Calculated properties

At the HSE06@PBE level, AgLiCl₂ (R3̄m, #166) shows a calculated Eg (direct) of 4.591 eV. According to HSE06@PBE, the (010) GeSiN₂O surface (Cc, #9) (8.5 Å thick layer) has a calculated Eg (direct) of 3.807 eV. According to revPBE, TiSiO4 (Cmmm) has a calculated Eg (direct) of 1.141 eV. At the PBE0@PBE level, the (110) GeSiO₄ surface (I4₁md, #109) (6.5 Å thick layer) shows a calculated Eg (direct) of 5.628 eV.